With DFT-r2SCAN, we obtain for NbNi8 in I4/mmm a formation energy of -0.10 eV/atom.
Calculations on Co2As2O7 in P1 with r²SCAN+U yield a formation energy of -1.20 eV/atom.
Calculations on AsClF6 in P1 with r²SCAN+D4 yield a formation energy of -1.77 eV/atom.
With DFT-r2SCAN, we obtain for the osmium platinum arsenide OsPtAs4 in P2_1/c (spin polarization neglected) a formation energy of -0.33 eV/atom.